[PET-OMAD-S (machine-learned potential)] palladium bismuth arsenide Pd2BiAs (space group No. 187): ΔEf = -0.26 eV atom⁻¹
[PW91] calcium silver indium oxide Ca2AgInO4 (space group No. 123): computed Eg (direct) = 1.788 eV
[PBEsol] ordered GaP0.5As0.5 (space group No. 156): hole effective mass (harmonic mean over directions) = 0.149 m0
[PBE] barium copper arsenide BaCu2As2 (space group No. 139): volume = 21.0 Å³ per atom